Computed values

According to r2SCAN, decohesion at a (111) layer of gold atoms substituting for copper in copper (Fm3̄m) (4.52 Au atoms/nm² (1 per 4 primitive surface cells), charge-neutral supercell, cleaved between atomic layers 2.06 Å apart) (remark: not checked against measurements) has a relaxed work of separation (both faces together) of 2.70 J/m².